A thin (100)-oriented layer of PdPtZn4 (ca. 8 Å thick, in the ordered crystal's own setting) was studied in PBEsol, where its calculated electronic band gap equals 0.00 eV.

A sheet of SbInSeTe2 in R3m (1 layer) was studied in rev-vdW-DF2, where its calculated electronic band gap equals 0.51 eV.

Within HSE06, the (100) face of BiLiSr in Pnma, #62 (16.2 Å thick layer) (remark: doubtful: the cells may differ in a second way, such as a distortion that only some of them made, so their differences needn't come from the stated change) is found to have a calculated electronic band gap of 0.92 eV.

The (110) face of Ir2PtTi3 in P4/mmm, #123 (8.1 Å thick layer) was studied in r2SCAN, where its calculated electronic band gap equals 0.00 eV.